Computed values

[DFT-r2SCAN] LaCoSiN (P4/nmm): elastic shear modulus = 86.7 GPa, modulus of elasticity = 220 GPa, Poisson coefficient = 0.27, ρ_calc = 6.62 g/cm³, K = 157 GPa, universal anisotropy = 0.08
[r²SCAN+rVV10] NaAgS5 (P2/c): electric field gradient (EFG) V_zz at sodium nuclei = 1.11 ×10²¹ V/m², quadrupole asymmetry parameter for sodium = 0.19, Na quadrupolar coupling constant C_Q (absolute value) = 2.78 MHz, highest NQR transition frequency for Na = 1.40 MHz, electric field gradient (EFG) V_zz at silver nuclei = -19.7 ×10²¹ V/m², quadrupole asymmetry parameter for silver = 0.47
[r²SCAN+rVV10] NaLaSe2 (R-3m): CBM effective mass = 0.61 mₑ
[r²SCAN+rVV10 shifted to the HSE06 gap] MgTe (Pm-3n): static index of refraction (electronic only) = 2.07, electronic dielectric constant = 4.29, refractive index at 589 nm = 2.19, reciprocal dispersive power = 12, direct absorption edge (α = 1 μm⁻¹) = 3.08 eV, calculated absorption onset energy minus bandgap = 0.06 eV
[DFT-r2SCAN] Y4NiB14 (P4/mnc): volume per atom = 10.3 Å^3/atom
[DFT-r2SCAN] Gd3Lu13O24 (C2): average Bader charge of Gd = 2.11 e, average Bader charge of Lu = 2.18 e, average Bader charge of O = -1.45 e
[r²SCAN+rVV10] Mg(BC4N4)2·6H2O (P-1): B 2p PDOS per atom integrated over occupied states = 2.3, B 2p-band center vs. VBM (occupied states) = -5.36 eV, C 2p PDOS per atom integrated over occupied states = 2.5, C 2p-band center vs. VBM (occupied states) = -2.69 eV, O 2p PDOS per atom integrated over occupied states = 5.1, O 2p-band center vs. VBM (occupied states) = -2.74 eV
[DFT-r2SCAN] Y4ZnSe3 (I4/mmm): closest Y–Zn contact distance = 2.86 Å, closest Y–Se contact distance = 2.89 Å